| compound | symmetry | method | result |
|---|---|---|---|
| K$_3$SbO$_4$ | P2/c | DFT-r2SCAN | hole mass (along b) 3.8 m_e; hole mass (at 3° from [101]) 10 m_e; hole mass (at 11° from [10−1]) 21 m_e |
| SrSnS$_2$ | P2$_1$/c | r2SCAN+rVV10 | hole mass (along b) 0.31 m_e; hole mass (at 18° from [10−1]) 0.34 m_e; hole mass (at 18° from [101]) 0.38 m_e |
| TlDyP$_2$Se$_6$ | P2$_1$ | r2SCAN+rVV10 | hole mass (along a) 0.61 m_e; hole mass (along b) 1.4 m_e; hole mass (along c) 2.3 m_e |
| Zn$_2$NF | I$\bar{4}$2d | DFT-r2SCAN | hole mass (in the ab plane) 3.8 m_e; hole mass (along c) 1.8 m_e |